Formula, Symmetry, Theory, Remark, Result
N1 O1 U1, Pnma, r²SCAN shifted to the HSE06 gap, -, refractive index at long wavelengths 2.99; electronic permittivity 8.95; refractive index at 589 nm 3.50; birefringence at long wavelengths 0.128; birefringence at 589 nm 0.262; onset of direct absorption at 1 per μm 2.41 eV
Ba1 Gd1 Li1 S3, Cmcm, r²SCAN, -, field gradient Vzz (Li) -0.043 ×10²¹ V/m²; field gradient's asymmetry (Li) 0.18; quadrupole coupling size (Li) 0.041 MHz; highest NQR line (Li) 0.021 MHz; field gradient Vzz (Ba) 1.19 ×10²¹ V/m²; field gradient's asymmetry (Ba) 0.56
As1 La1 Sr1 Te1, R3m, r²SCAN+rVV10, -, quadrupole coupling size (La) 11.4 MHz; highest NQR line (La) 2.45 MHz; field gradient Vzz (As) 1.94 ×10²¹ V/m²; field gradient's asymmetry (As) 0.00; quadrupole coupling size (As) 14.6 MHz; highest NQR line (As) 7.31 MHz
Ga1 N2 Pd1 Ti6, Fm-3m, r²SCAN, -, net moment 0.17 μB per atom
Cr1 Ga1 Ru2, P4/mmm, r²SCAN, -, quadrupole coupling size (Cr) 7.76 MHz; highest NQR line (Cr) 3.96 MHz; field gradient Vzz (Ga) -2.20 ×10²¹ V/m²; field gradient's asymmetry (Ga) 0.07; quadrupole coupling size (Ga) 9.08 MHz; highest NQR line (Ga) 4.54 MHz
AuBe5-type ZrCu5, -, r²SCAN, -, mean Bader charge (Zr) 1.66 e; mean Bader charge (Cu) -0.33 e
Ag2 Cs1 O4 V1, I-42m, r²SCAN shifted to the HSE06 gap, -, onset of direct absorption at 1 per μm 3.17 eV; calculated onset above band gap 0.14 eV; onset of direct absorption at 10 per μm 3.99 eV; direct absorption at 589 nm 0.00 per μm; efficiency of an ideal solar cell 0.5 μm thick by direct absorption 2.7 %
Co1 Hf1 In5, P4/mmm, r²SCAN, -, permittivity at 633 nm (ε1) 7.5; permittivity at 633 nm (ε2) 22
β-DyH2, -, r²SCAN, -, nearest neighbours (Dy–H) 2.24 Å
CaNb3O6, Immm, r²SCAN, -, electron mass (along b) 1.2 m_e; electron mass (along a) 1.8 m_e; electron mass (along c) 2.6 m_e
Ir2 Pt3 Rh4, C2/m, r²SCAN, -, reflectance (450 nm) 76 %; reflectance (550 nm) 79 %; reflectance (633 nm) 80 %; reflectance (650 nm) 80 %
N2 Ti5, C2/c, r²SCAN, -, states at the Fermi level per eV per atom of its element (Ti 3d) 0.67; states at the Fermi level per eV per atom of its element (N 2p) 0.051
O1 Po1 Ra2, P4/nmm, r²SCAN+rVV10, -, electron mass (in the ab plane) 0.29 m_e; electron mass (along c) 0.85 m_e
Ba1 Bi1 F7 Zn1, P21/c, r²SCAN shifted to the HSE06 gap, -, onset of direct absorption at 1 per μm 6.78 eV; calculated onset above band gap 0.07 eV; onset of direct absorption at 10 per μm 6.87 eV; direct absorption at 589 nm 0.00 per μm; efficiency of an ideal solar cell 0.5 μm thick by direct absorption 0.0 %
Ni3CuC, Pm-3m, r²SCAN, -, site moments (Ni) 0.26 μB; site moments (C) 0.05 μB
Mn1 O4 Te1, Cmmm, r²SCAN, -, slowest magnon speed 5.5 km/s
Ac1 Ba2 Mo1 O6, P21/c, r²SCAN+U, -, net moment 0.10 μB per atom
ScAlO3, R-3, r²SCAN, -, electron mass (in the ab plane) 2.8 m_e; electron mass (along c) 4.6 m_e
cyanochroite (K2Cu(SO4)2·6H2O), -, r²SCAN+U, -, net moment 0.03 μB per atom
Ca1 Nb4 O8, Cm, r²SCAN, -, states at the Fermi level 0.23 per eV per atom
Pt1 Zn1 Zr1, P-62m, r²SCAN, "metallic, and in good metals electrons carry most of the heat", bulk over shear modulus 3.25; longitudinal sound speed 4.48 km/s; transverse sound speed 2.09 km/s; mean sound speed 2.36 km/s; Debye temperature 271 K; minimum lattice thermal conductivity 0.72 W/(m K)
LaIn2AlS6, C2/c, r²SCAN+rVV10, -, calculated least direct gap 2.41 eV
K1 Mo1 O7 P2, P21/c, r²SCAN+U, -, calculated least direct gap 4.56 eV
As4 Hf3 Ni4, Pm, HSE06, -, calculated band gap 0.00 eV